Computed values

additional O atom in a-W50Si20N30, averaged over cells by r2SCAN meta-GGA (remark: not checked against measurements; a learned potential made the glass) → zero-point correction to the solution energy at the most stable site (from triplet O2 gas) 0.05 eV